First-principles data

* trigonal BaGa2In2Mg (P-3m1): HSE12s (remark: doubtful: it includes the strain energy of another functional's geometry) energy relative to the composition-weighted average of BaMgGa4 and BaMgIn4 in their P6/mmm forms 20.97 meV atom⁻¹